Computed values

DD-RSH-CAM gives Cd on Ag's site in AgSO3F (P21) (site 2a at 0.21 0.53 0.22) an ε(-1/+1) − Ev of 5.68 eV and an Ec − ε(-1/+1) of 1.69 eV.

r2SCAN with HSE06 band edges predicts that F on S's site in HgZnS2 (P-4m2) has an ε(-1/+1) − Ev of 1.17 eV and an Ec − ε(-1/+1) of 0.37 eV.

HSE06 hybrid DFT gives an oxygen dopant on a nitrogen site (O_N) in MoSrN3 (P1) (site 1a at 0.06 0.11 0.42) (remark: further charges may be stable) an ε(0/+1) − Ev of 0.86 eV and an Ec − ε(0/+1) of 0.56 eV.

r2SCAN with HSE06 band edges gives a carbon dopant on an oxygen site (C_O) in CrCaO4 (I41/amd) (remark: further charges may be stable) an ε(+1/+2) − Ev of 1.78 eV and an Ec − ε(+1/+2) of 1.91 eV.

HSE06 hybrid DFT predicts that interstitial F in SrCaF4 (R-3m) has an ε(0/+1) − Ev of 0.62 eV, an Ec − ε(0/+1) of 8.42 eV, an ε(-1/0) − Ev of 1.86 eV and an Ec − ε(-1/0) of 7.18 eV.

r2SCAN with HSE06 band edges gives F on O's site in BaCa2(CO3)2F2 (Cmcm) (site 16h at 0.2 0.16 0.13) an ε(-1/+1) − Ev of 3.56 eV and an Ec − ε(-1/+1) of 3.22 eV.

HSE06 hybrid DFT predicts that S on N's site in wurtzite InN (P63mc) (remark: further charges may be stable) has an ε(0/+1) − Ev of 0.67 eV and an Ec − ε(0/+1) of 0.00 eV.

HSE06 hybrid DFT predicts that a missing zinc atom (Va_Zn) in VZn2N3 (Cmc21) (remark: further charges may be stable) has an ε(+3/+4) − Ev of 0.72 eV, an Ec − ε(+3/+4) of 1.62 eV, an ε(-2/+3) − Ev of 0.79 eV and an Ec − ε(-2/+3) of 1.55 eV.

HSE06 hybrid DFT gives a fluorine dopant on a sulfur site (F_S) in Ga2Mg2SeS4 (P-3m1) (site 2d at 1/3 2/3 0.81) an ε(-1/+1) − Ev of 0.73 eV and an Ec − ε(-1/+1) of 0.61 eV.

r2SCAN with HSE06 band edges predicts that Be on B's site in Ba3(BO3)P (P63/mmc) has an ε(-1/0) − Ev of 0.05 eV and an Ec − ε(-1/0) of 2.22 eV.

HSE06 hybrid DFT predicts that a missing oxygen atom (v_O) in scheelite-type RbIO4 (remark: further charges may be stable) has an ε(0/+1) − Ev of 0.98 eV and an Ec − ε(0/+1) of 3.58 eV.

HSE06 hybrid DFT predicts that a nitrogen dopant on an oxygen site (N_O) in LaSbO4 (P21/c) (site 4e at 0.26 0.56 0.47) has an ε(-1/0) − Ev of 2.07 eV and an Ec − ε(-1/0) of 2.89 eV.

r2SCAN with HSE06 band edges gives Te on Sb's site in Nb2Ir2GaSb (I-42d) (remark: further charges may be stable) an ε(0/+1) − Ev of 0.97 eV and an Ec − ε(0/+1) of 0.01 eV.

r2SCAN with HSE06 band edges gives a nitrogen dopant on an oxygen site (N_O) in Mo4BiCs5O16 (C2/c) (site 8f at 0.19 0.37 0.26) an ε(-1/0) − Ev of 1.78 eV and an Ec − ε(-1/0) of 3.09 eV.

HSE06 hybrid DFT predicts that a gallium self-interstitial (Ga_i) in wurtzite GaSb (P63mc) (remark: further charges may be stable) has an ε(0/+1) − Ev of 0.74 eV and an Ec − ε(0/+1) of 0.00 eV.

HSE06 hybrid DFT gives interstitial Na in NaBaP3O9 (P212121) (remark: further charges may be stable) an ε(0/+1) − Ev of 6.15 eV and an Ec − ε(0/+1) of 1.31 eV.

HSE06 hybrid DFT predicts that a fluorine dopant on a tellurium site (F_Te) in Ga2Ag2Te3Se (C2) (site 2a at 0 0.71 0) has an ε(-1/+1) − Ev of 0.86 eV and an Ec − ε(-1/+1) of 0.40 eV.

HSE06 hybrid DFT gives interstitial N in Ba3P6O6N8 (P-3) (remark: further charges may be stable) an ε(+2/+3) − Ev of 0.42 eV, an Ec − ε(+2/+3) of 5.60 eV, an ε(+1/+2) − Ev of 1.15 eV, an Ec − ε(+1/+2) of 4.88 eV, an ε(-1/+1) − Ev of 1.77 eV and an Ec − ε(-1/+1) of 4.25 eV.

r2SCAN+rVV10 with HSE06 band edges predicts that Se vacancy in Mg4Se3S (Pmn21) (site 2a at 0 0.16 0.62) (remark: further charges may be stable) has an ε(0/+2) − Ev of 2.15 eV and an Ec − ε(0/+2) of 1.71 eV.

HSE06 hybrid DFT gives a fluorine dopant on a sulfur site (F_S) in Cu2BiLaO2S2 (P4mm) (site 1b at 0.5 0.5 0.83) an ε(0/+1) − Ev of 1.42 eV and an Ec − ε(0/+1) of 0.00 eV.

DD-RSH-CAM gives antisite silicon on the germanium sublattice (Si_Ge) in CaGeSiO5 (C2/c) an ε(+1/+2) − Ev of 0.63 eV, an Ec − ε(+1/+2) of 7.06 eV, an ε(0/+1) − Ev of 2.09 eV and an Ec − ε(0/+1) of 5.60 eV.

HSE06 hybrid DFT predicts that a magnesium dopant on a gallium site adjacent to a lithium dopant on a gallium site (Mg_Ga–Li_Ga) in GaN (remark: the host may rearrange around Li_Ga–Mg_Ga(0)) has an ε(-1/0) − Ev of 0.78 eV and an Ec − ε(-1/0) of 2.42 eV.

r2SCAN with HSE06 band edges predicts that a fluorine dopant on a selenium site (F_Se) in Ga3CuAs2Se2 (P-4m2) has an ε(-1/+1) − Ev of 0.81 eV and an Ec − ε(-1/+1) of 0.16 eV.

HSE06 hybrid DFT gives Al on Y's site next to N on O's site in cubic Y2O3 (Ia-3) an ε(-1/0) − Ev of 2.79 eV and an Ec − ε(-1/0) of 2.87 eV.